DFT results

[r2SCAN meta-GGA] CdPb3S3Se (R3m), on the lattice of CdHg3S3Se: average nearest-neighbor distance = 2.601 angstrom, mean Pb-site bond distance (CN = 4) = 2.700 angstrom
[r2SCAN meta-GGA] trigonal Pb4SSeTe2 (P3m1, trigonal), lattice parameters set to Hg4SSeTe2 values: average nearest-neighbor distance = 2.797 angstrom, mean Pb-site bond distance (CN = 4) = 2.829 angstrom
[HSE06 hybrid DFT] monoclinic HfZrTi2Ni4Ge4 (Pm, monoclinic), shear strain of +3.38% between the [010] and [001] directions: average nearest-neighbor distance = 2.418 angstrom, shortest Zr nearest-neighbour distance = 2.481 angstrom, largest Zr–ligand distance in the first coordination shell = 2.534 angstrom
[r2SCAN meta-GGA] orthorhombic In4AlP4As (Imm2, orthorhombic), lattice parameters set to In4AlP4Sb values: average nearest-neighbor distance = 2.555 angstrom, mean As-site bond distance (CN = 4) = 2.647 angstrom
[r2SCAN meta-GGA] orthorhombic MgZn4SeTe4 (Imm2, orthorhombic), uniaxially strained by +2.4% along [001], zero transverse strain: average nearest-neighbor distance = 2.638 angstrom, shortest Zn nearest-neighbour distance = 2.539 angstrom, largest Zn–ligand distance in the first coordination shell = 2.666 angstrom
[DFT (PBEsol)] tetragonal Ti2CuIn (P4/mmm, tetragonal), lattice parameters set to Ti2PdIn values: average nearest-neighbor distance = 2.792 angstrom, mean Cu-site bond distance (CN = 12) = 2.864 angstrom
[HSE06+D3] Te2P2Se (R-3m), on the lattice of Te2As2Se: average nearest-neighbor distance = 2.723 angstrom, mean P-site bond distance (CN = 6) = 2.730 angstrom
[HSE06 hybrid DFT] MgCu2S2 (R-3m), on the lattice of MgCu2Se2: average nearest-neighbor distance = 2.467 angstrom, mean S-site bond distance (CN = 7) = 2.627 angstrom